DFT results

tetragonal CuCd6InO8 [P-42m], neutral V(O) (next to 3 Cd and 1 Cu), supercell size: 32 atoms by DFT-PBEsol => mean outward shift of the defect site's first shell of neighbours -0.306 Å, largest shift of a host atom 0.338 Å
monoclinic Ga3Al5PAs7 [Pm], neutral V(As) (site 7 of 7), supercell size: 32 atoms by DFT-PBEsol => mean outward shift of the defect site's first shell of neighbours -0.289 Å, largest shift of a host atom 0.392 Å
tetragonal La2Rh2Pd4B [P4/mmm], neutral V(Rh), supercell size: 36 atoms by DFT-r2SCAN => mean outward shift of the defect site's first shell of neighbours -0.018 Å, largest shift of a host atom 0.095 Å
cubic Sc2IrAg [Fm-3m], neutral V(Sc), supercell size: 32 atoms by DFT-r2SCAN => mean outward shift of the defect site's first shell of neighbours 0.002 Å, largest shift of a host atom 0.101 Å
tetragonal TaMnGa2 [P4/mmm], neutral Mn(Ga), supercell size: 32 atoms by DFT-r2SCAN => mean outward shift of the defect site's first shell of neighbours -0.029 Å, largest shift of a host atom 0.095 Å
Ca3MgIn12 [P4/mmm], neutral In vacancy (site 3 of 5), 32-atom cell by DFT-r2SCAN => mean outward shift of the defect site's first shell of neighbours -0.059 Å, largest shift of a host atom 0.334 Å
Nb2MoReSe8 [Pmm2], neutral Re-on-Se antisite (site 2 of 4), 24-atom cell by r²SCAN+rVV10 => mean outward shift of the defect site's first shell of neighbours -0.061 Å, largest shift of a host atom 0.095 Å
rhombohedral LaY3O6 [R3], neutral V(Y) (site 1 of 3), supercell size: 30 atoms by DFT-r2SCAN => mean outward shift of the defect site's first shell of neighbours 0.352 Å, largest shift of a host atom 0.411 Å
trigonal Cd3Hg2ZnS6 [P3m1], neutral V(Cd) (site 3 of 3), supercell size: 48 atoms by DFT-r2SCAN => mean outward shift of the defect site's first shell of neighbours -0.153 Å, largest shift of a host atom 0.237 Å
orthorhombic Ti5Ta5Si6 [Amm2], neutral V(Ta) (next to 5 Si, 6 Ta and 4 Ti), supercell size: 32 atoms by DFT-r2SCAN => mean outward shift of the defect site's first shell of neighbours -0.013 Å, largest shift of a host atom 0.145 Å
tetragonal HfIrAl5 [P4/mmm], neutral Ir(Al) (11-fold site), supercell size: 56 atoms by DFT-r2SCAN => mean outward shift of the defect site's first shell of neighbours -0.055 Å, largest shift of a host atom 0.240 Å
rhombohedral Cd6HgS5Se2 [R3m], neutral V(S) (site 4 of 5), supercell size: 42 atoms by DFT-r2SCAN => mean outward shift of the defect site's first shell of neighbours -0.272 Å, largest shift of a host atom 0.641 Å
monoclinic C3Se2Cl4 [P21/m], neutral V(Cl) (site 3 of 3), supercell size: 36 atoms by r²SCAN+D3(BJ) => mean outward shift of the defect site's first shell of neighbours 0.024 Å, largest shift of a host atom 0.538 Å
rhombohedral LaSc3O6 [R3], neutral V(Sc) (site 1 of 3), supercell size: 40 atoms by DFT-HSE06 => mean outward shift of the defect site's first shell of neighbours 0.185 Å, largest shift of a host atom 0.628 Å
trigonal Al3NP2 [P3m1], neutral V(Al) (site 6 of 6), supercell size: 48 atoms by DFT-r2SCAN => mean outward shift of the defect site's first shell of neighbours 0.212 Å, largest shift of a host atom 0.451 Å
monoclinic Cd3Hg2ZnTe6 [Pm], neutral V(Hg) (site 2 of 2), supercell size: 24 atoms by DFT-r2SCAN => mean outward shift of the defect site's first shell of neighbours -0.192 Å, largest shift of a host atom 0.329 Å
trigonal Sr3TaTi2O9 [P-3m1], neutral Sr(Ti), supercell size: 45 atoms by DFT-r2SCAN => mean outward shift of the defect site's first shell of neighbours 0.235 Å, largest shift of a host atom 0.445 Å
rhombohedral YZr2Cu9 [R-3m], neutral V(Cu) (site 1 of 3), supercell size: 36 atoms by DFT-r2SCAN => mean outward shift of the defect site's first shell of neighbours -0.059 Å, largest shift of a host atom 0.182 Å
MgPb2S2Se [P-3m1], neutral Se-on-Pb antisite, 24-atom cell by DFT-r2SCAN => mean outward shift of the defect site's first shell of neighbours 0.029 Å, largest shift of a host atom 0.446 Å
orthorhombic ZnBiInS4 [Imma], neutral V(Zn), supercell size: 28 atoms by DFT-r2SCAN => mean outward shift of the defect site's first shell of neighbours 0.075 Å, largest shift of a host atom 0.093 Å
hexagonal Ta2MoN3 [P-62m], neutral V(N), supercell size: 36 atoms by DFT-r2SCAN => mean outward shift of the defect site's first shell of neighbours -0.033 Å, largest shift of a host atom 0.067 Å
GaAlAs2 [Cm], neutral Al vacancy, 40-atom cell by DFT-PBEsol => mean outward shift of the defect site's first shell of neighbours 0.058 Å, largest shift of a host atom 0.576 Å
monoclinic Mg2Cd3Zn3S8 [Pm], neutral Zn(Cd) (site 1 of 3), supercell size: 32 atoms by DFT-r2SCAN => mean outward shift of the defect site's first shell of neighbours -0.161 Å, largest shift of a host atom 0.202 Å
La4SbAs2Te [P2/m], neutral Sb vacancy, 32-atom cell by DFT-r2SCAN => mean outward shift of the defect site's first shell of neighbours 0.048 Å, largest shift of a host atom 0.074 Å